DFT results

## β-silicon nitride, vacancy-oxygen pair (V_Si–O_i), charge +3, spin 1/2, about C1 symmetry, nucleus: N with 1 N at 1.36 Å and 2 Si at 1.77 to 1.83 Å, 1.36 Å from the atom with the most spin
DFT-HSE06 results
principal component of A(¹⁴N) with the smallest absolute value: -2.94 MHz
intermediate-magnitude principal value of the ¹⁴N hyperfine tensor: -3.41 MHz
A(¹⁴N) principal value (largest in magnitude): 15.8 MHz
core contribution to A_iso(¹⁴N): -5.21 MHz

## gallium nitride, nitrogen vacancy (V_N), charge +2, spin 1/2, about C3v symmetry, nucleus: N with 4 Ga at 1.90 to 1.97 Å, 1.9 Å from the atom with the most spin, mean of 3 alike
DFT-HSE06 results
remark: this charge is never the stable one
principal component of A(¹⁴N) with the smallest absolute value: 3.13 MHz
intermediate-magnitude principal value of the ¹⁴N hyperfine tensor: 3.17 MHz
A(¹⁴N) principal value (largest in magnitude): 7.45 MHz
core contribution to A_iso(¹⁴N): -1.28 MHz

## aluminum nitride, carbon interstitial (C_i), charge 0, spin 1, about Cs symmetry, nucleus: N with 4 Al at 1.86 to 1.90 Å, 2.98 Å from the atom with the most spin, mean of 2 alike
DFT-HSE06 results
remark: the ground state is unsure
principal component of A(¹⁴N) with the smallest absolute value: 3.89 MHz
intermediate-magnitude principal value of the ¹⁴N hyperfine tensor: 3.92 MHz
A(¹⁴N) principal value (largest in magnitude): 6.28 MHz
core contribution to A_iso(¹⁴N): -0.60 MHz